Compound	Space group	Case	Theory	Remark	Result
Ca2Ni2Zn	Immm	(100) surface, 6.1 Å film	PBEsol	-	work function φ 3.4 eV
monoclinic Sr5LuO12	No. 6	pair in the far arrangement	PBEsol	doubtful: the cells may differ in a second way, such as a distortion that only some of them made, so their differences needn't come from the stated change	defect–defect interaction energy (negative if attractive) -1.061 eV
monoclinic Sc2V3O8	No. 12	-	PBEsol	-	E_f -2.9 eV per atom
cubic LaYIrZn	No. 216	point defect Gd_La, 1 out of 8	HSE06	-	mean density of states in a window of roughly ±0.4 eV centred on E_F 0.447 states/eV per atom; spin polarization P close to the Fermi level -0.19 %; net magnetic moment of the simulation cell (spin only) 7.16 μ_B; maximum atom-resolved spin moment 7.125 μ_B
trigonal In2GaPSb2	No. 156	(11-20) surface, 6.5 Å slab	HSEsol	-	ionization potential (IP) 5.2 eV
monoclinic tungsten diarsenide	No. 12	neutral point defect As_W, in the arsenic-rich limit, using a cell of 36 atoms	PBEsol	-	defect formation enthalpy ΔH_f 2.0 eV
trigonal FeCo3Ni2	No. 156	(11-20) surface, 6.1 Å slab	PBEsol	-	average nearest-neighbor distance ⟨d_NN⟩ 2.363 angstrom; geometric slab thickness excluding atomic radii 4.994 angstrom; min. internuclear distance 2.324 angstrom
TaRh4Al5	P4/mmm	-	SG4	doubtful: it includes the strain energy of another functional's geometry	E_f -0.9 eV per atom
cubic Ra2LuMoO6	No. 225	neutral point defect V_Lu, relative to the pure elements, supercell of 40 atoms	SOGGA	-	defect formation enthalpy ΔH_f 5.0 eV
trigonal HgZn2Se3	No. 156	point defect In_Zn (site 4 of 4), 1 out of 12	PBEsol	-	theoretical occupied-unoccupied gap 0.000 eV
orthorhombic Sc2InN3	No. 47	point defect Zn_In, 1 out of 4	r2SCAN+rVV10	-	substitution energy 1.2 eV
monoclinic AuAsO4	No. 15	-	PBEsol	doubtful: it relaxed to a cell whose proportions differ from the given one's by over 8%	compression modulus 26 GPa
tetragonal AgCu2Al	No. 99	(110) surface, 8.7 Å slab	GAM	doubtful: it includes the strain energy of another functional's geometry	surface energy per unit area 1.2 J/m^2
Mo3CrC4	Imm2	-	MACE-MPA-0 (machine-learned potential)	without LO-TO splitting	highest optical phonon frequency at Γ 579 cm⁻¹
tetragonal ZnMnAsO	No. 129	neutral point defect V_As, 32-atom supercell	HSE06	doubtful	net magnetic moment of the simulation cell (spin only) 0.155 μ_B
B1 lead selenide	-	point defect Hf_Pb, 6.25% Hf-doped	r2SCAN	-	lattice parameter a 6.159 angstrom; average distance from the dopant site to its 6 nearest neighbors 2.732 angstrom; change in cell volume per atom -0.917 %
hexagonal LiBa2CuP2	No. 187	point defect Cd_Li, 1 out of 4	PBEsol+D3(BJ)	doubtful	net magnetic moment of the simulation cell (spin only) 0.000 μ_B; maximum atom-resolved spin moment 0.000 μ_B
EuNiSi2	Cmcm	-	r2SCAN	not the ground state	magnetization M 1.7 μB/atom
tetragonal MgZr	No. 129	(001) surface, 9.5 Å slab	r2SCAN	-	average nearest-neighbor distance ⟨d_NN⟩ 3.103 angstrom; geometric slab thickness excluding atomic radii 6.929 angstrom; min. internuclear distance 3.103 angstrom
tetragonal TiPd3	No. 139	neutral point defect V_Pd (site 1 of 2), in the palladium-rich limit, using a cell of 32 atoms	r2SCAN	-	defect formation enthalpy ΔH_f 1.7 eV
monoclinic Ba2VSe3S	No. 4	-	PET-OMat-S (machine-learned potential)	-	Voigt–Reuss–Hill shear modulus 12.64 GPa; VRH-averaged elastic modulus E 32.58 GPa; highest zone-center phonon frequency of the computed cell 422.6 cm⁻¹; E_mix (ref. Ba2VS4 and Ba2VSe4, both P21/m) -4.056 meV/atom; Poisson's ratio ν_H in the Hill approximation 0.288; polycrystalline longitudinal elastic wave velocity v_l 3.055 km/s
tetragonal Sc5ZrAu4	No. 123	(110) surface, 9.4 Å slab	HISS	-	work function φ 3.6 eV
YMn2Si2	I4/mmm	(100) surface, 5.8 Å film	vdW-DF-C09	-	magnetization M 0.8 μB/atom
CaO3	-	(010) thin film, approx. thickness 9 Å, S instead of the outermost O	PBEsol	-	average nearest-neighbor distance ⟨d_NN⟩ 1.727 angstrom; separation of the outermost nuclei along the surface normal 8.897 angstrom; shortest interatomic distance between a substituted site and the remainder of the film 1.738 angstrom